Task: estimate the DFT-LDA result for a Li-for-Sc substitution (LiSc) in B1 scandium monosulphide (25% Li).
Answer: average DOS within approximately ±0.4 eV of the Fermi level 0.269 states/eV per atom

Task: estimate the HSE06 hybrid DFT result for the Ti3S(110) surface in Cmcm, orthorhombic (9.4 Å film) (remark: doubtful: it includes the strain energy of another functional's geometry).
Answer: specific surface energy 2.23 J/m^2

Task: estimate the SCAN0 result for LiCuAg2ZrSe4 in P-42m, tetragonal (remark: doubtful: it includes the strain energy of another functional's geometry).
Answer: ΔE_mix vs. P-43m LiAg3ZrSe4 and P-43m LiCu3ZrSe4 -11.01 meV/atom

Task: estimate the DFT-LDA result for zinc-blende scandium mononitride in F-43m, cubic.
Answer: calculated E_gap 2.30 eV
Experiment gives ScN (Fm-3m) a band gap of 0.9 eV.

Q: What does PET-OMat-S (machine-learned potential) give for the VNiSi(100) surface in Pnma, orthorhombic (11.8 Å film)?
A: The specific surface energy is 2.92 J/m^2.

Q: What does r2SCAN meta-GGA give for a Zr-for-Ti substitution (ZrTi) in titanium monosilicide (TiSi) in Cmmm, orthorhombic (1 in 16)?
A: The substitution energy is 0.15 eV.

Q: What does r2SCAN+D3(BJ)-ATM give for Sc substituting for Ca in SrCa2Zn9 in C2/m (1 in 6)?
A: The average DOS within approximately ±0.4 eV of the Fermi level is 0.401 states/eV per atom.

Q: What does HSE06 hybrid DFT give for the Ta5W4(110) surface in I4/mmm, tetragonal (6.8 Å film) (remark: doubtful: the average over energy may be far from the value at the Fermi level itself, and can even change the other way)?
A: The average DOS within approximately ±0.2 eV of the Fermi level is 0.699 states/eV per atom.